First-principles data

At the r²SCAN level, In$_2$AlNSb$_2$ (space group P3m1, trigonal) (remark: doubtful) shows an electron-phonon resistivity at 300 K of 104.9 μΩ cm.